formula  symmetry  system  functional  Eg of the adopted band structure in HSE06 with spin-orbit interaction [eV]
half-Heusler YNiBi  -  temperature: 300, bands: hse06, carriers: holes, doping: 19  r2SCAN's bands fitted to HSE06's (with spin-orbit coupling)  0.17
BiO2  C2/c  -  r2SCAN's bands fitted to HSE06's (with spin-orbit coupling)  2.33